monoclinic Pd8AuIn2 (001) surface (C2/m, monoclinic), 12.1 Å film / HSE06 / theoretical energy band gap 0.00 eV
tetragonal MgSc2Sn (P4/mmm, tetragonal), neutral Sn vacancy (VSn), 32-atom cell / r²SCAN+D3(BJ) / DOS within ~0.4 eV of EF 0.976 states/eV per atom
monoclinic ordered PbSe0.5Te0.5 (110) surface (P2/m, monoclinic), 3.8 Å film / EV93 / ionization potential (IP) 3.76 eV
NbIr3 (Pm-3m), Cu substituting for Nb, 1 in 8 / r²SCAN+rVV10 / ΔE_sub 3.38 eV
orthorhombic Ta2Nb2Ir (Fmmm, orthorhombic) / HSEsol+SOC / DOS within ~0.4 eV of EF 0.536 states/eV per atom
tetragonal Mn4Al3GaGe4 (I4mm, tetragonal) / HSE06 (remark: doubtful) / volume per atom 16.8 Å³ per atom
trigonal VTa4NbC6 (P3m1, trigonal), neutral Ta vacancy (Vac_Ta) (site 1 of 4), 48-atom cell, from the pure elements / PET-OMat-S (machine-learned potential) / defect formation enthalpy ΔHf 4.28 eV
tetragonal Ba2Mn3As2O2 (100) surface (I4/mmm, tetragonal), 3.9 Å film / HSE03 (remark: not the ground state) / highest spin moment of any atom 4.465 Bohr magnetons